Calculated properties

Crystal & Space group & Method & Result \\
\hline
erbium hafnium zinc silicide (ErHfZnSi$_{2}$) & C2/m, #12 & r²SCAN & formation energy -0.7 eV/atom \\
K$_{6}$Be$_{4}$O$_{19}$C$_{6}$ & R-3, #148 & r²SCAN & shear modulus 11 GPa; Young's modulus 30 GPa \\
vanadium molybdenum nitride (V$_{4}$Mo$_{9}$N$_{14}$) & P6$_{3}$/m, #176 & r²SCAN & magnetic moment 0.0 μB/atom \\
aluminum molybdenum nitride (AlMo$_{4}$N$_{5}$) & P2$_{1}$2$_{1}$2, #18 & r²SCAN & formation energy -0.7 eV/atom \\